Calculated properties

RPBE on rescaled r2SCAN geometries gives the F-O pair (F off-centre on a vacant Ni site and O off-centre on a vacant Ni site) in NiAl (Pm-3m) (CsCl type structure, 108-site supercell, 2.39 Å apart, on lattice sites 4.05 Å apart, sharing 2 host neighbours, F beside 2 Al, O beside 4 Al and 1 Ni) (remark: not checked against measurements; may include binding to the vacancies beside the guests; the interaction reaches far, so further shells and periodic images may matter) a binding energy (positive for attraction) of 0.458 eV. PBEsol on rescaled r2SCAN geometries predicts that the Cl-F pair (Cl on Mo's site and F off-centre on a vacant Mo site) in Mo (Im-3m) (108-site supercell, 2.41 Å apart, on lattice sites 2.73 Å apart, sharing no host neighbours, F beside 4 Mo) (remark: the same calculation in r2SCAN missed its lab check on indium's pairs in Cu and Ag; may include binding to the vacancy beside F; the interaction reaches far, so further shells and periodic images may matter) has a binding energy (positive for attraction) of 1.551 eV. r2SCAN predicts that the Ti-B pair (Ti on Ru's site and interstitial B) in Ru (P63/mmc) (96-site supercell, 3.31 Å apart, sharing 3 host neighbours, B beside 6 Ru) (remark: not checked against measurements) has a binding energy (positive for attraction) of 0.135 eV. RPBE on rescaled r2SCAN geometries gives the substitutional Mn-Mn pair on Ir sites in Ir (iridium) (Fm3̄m, No. 225) (108-site supercell) (remark: the same calculation in r2SCAN missed its lab check on indium's pairs in Cu and Ag) a maximum binding energy among the configurations examined (attraction positive) of -0.013 eV.